Computed values

Mg2CdZnSe3S in #8
functional: r²SCAN
cell volume per atom: 25.1 Å³/atom